formula & space group & case & method & remark & surface formation energy [J m-2] \\
\hline
(011)-oriented Be$_2$FeB$_2$ surface & Pnnm, #58 & - & DFT (r2SCAN) & - & 0.5 \\
Li2Sn3S4 & R-3m & (0001) surface & r2SCAN+rVV10 & perhaps lowered by a distortion & 0.2 \\
LaMoN3 & Pna21 & (110) surface & DFT (r2SCAN) & - & 1.0 \\
(001)-oriented Ti$_2$HfO$_6$ surface & C2/m, #12 & - & DFT (r2SCAN) & - & 1.0 \\
Ca4Mg3H14 & P-62m & (0001) surface & DFT (r2SCAN) & - & 0.7 \\
Hg2PoTe & Pbam & (101) surface & r2SCAN+rVV10 & - & 0.3 \\
Na4SiTe4 & P-43m & (100) surface & DFT (r2SCAN) & - & 0.1 \\
Fe9Si & R-3m & (01-15) surface & DFT (r2SCAN) & - & 2.4 \\
(111)-oriented LaCs$_2$F$_5$ surface & Pnma, #62 & - & DFT (r2SCAN) & - & 0.3 \\
(001)-oriented Fe$_2$GeO$_5$ surface & P4$_2$/mbc, #135 & - & DFT (r2SCAN) & - & 1.1 \\
(210)-oriented Fr$_2$Te surface & Fm$\bar{3}$m, #225 & - & DFT (r2SCAN) & - & 0.2 \\
(100)-oriented defect chalcopyrite Ga$_2$HgSe$_4$ surface & - & - & r2SCAN+rVV10 & - & 0.6 \\
(0001)-oriented Ir$_3$NiFe$_6$ surface & R3m, #160 & - & DFT (r2SCAN) & - & 2.3 \\
(11$\bar{2}$0)-oriented Be$_4$ScC$_2$N surface & R3m, #160 & - & DFT (r2SCAN) & - & 2.3 \\
(100)-oriented InGe$_2$As surface & I$\bar{4}$2d, #122 & - & r2SCAN+rVV10 & - & 0.7 \\
PrB2O4Cl & P-1 & (001) surface & r2SCAN+rVV10 & - & 0.4 \\